Simulation summary

Crystal	Symmetry	System	Method	Theoretical electronic band gap [eV]
AlB2PAs2	Imm2, no. 44	-	HSE12s	1.3
Ca6GaAl	-	(100)-oriented slab, about 13 Å thick ({110} on the underlying tetragonal axes), with In for the outermost Al	HISS+SOC	0.0
Ag2ClBr	I-42d, no. 122	-	optPBE-vdW	1.2
Zr2CrZn(1 1 0) surface	P4/mmm, no. 123	9.2 Å film	hybrid DFT (HSE06)	0.0
La4YIn5(1 0 1) surface	P4/mmm, no. 123	11.2 Å film	r2SCAN+SOC	0.0
SrGe2As2	R-3m, no. 166	two-dimensional (2D) nanosheet, 3 layers	MGGAC	0.4
SnGeSi2O8	Pm, no. 6	-	DFT (LDA)	2.4
Sc8Pd4AgHgIn2	P2/m, no. 10	-	DFT (r2SCAN)	0.0
Ti3Ni3GeSi2	P-62m	(10-10) surface, 21.0 Å film	HSEsol	0.0
Zr2B(11-20) surface	R3m, no. 160	7.9 Å film	DFT-PBEsol	0.0
VCr5	Cmmm, no. 65	-	hybrid DFT (HSE06)	0.0
ZnAlAsS	R3m, no. 160	-	hybrid DFT (HSE06)	2.2